Simulation summary

| crystal | symmetry | system | functional | ΔE_sub [eV] |
|---|---|---|---|---|
| chalcopyrite CuGaSe2 | I-42d | In substituting for Ga, 1 in 8 | PBEsol | 0.27 |